{"compound": "CdHgSeTe", "space_group": "P3m1", "method": "MS2", "remark": "doubtful: it includes the strain energy of another functional's geometry", "energy of formation [eV per atom]": -0.31}